Computed values

## zinc blende BN, C$_{\mathrm{B}}$–V$_{\mathrm{N}}$ complex, charge +1, spin 1/2, about C3v symmetry, nucleus: B with 4 N at 1.56 Å, 3.7 Å from the atom with the most spin, mean of 3 alike
PBEsol on HSE06 geometries results
¹¹B Fermi contact term A$_{iso}$: 3.37 MHz
¹¹B anisotropic hyperfine constant b (A∥ = a + 2b): 0.61 MHz
e²qQ/h for ¹¹B: 0.11 MHz
atomic spin population (Voronoi partitioning): 0.002 electrons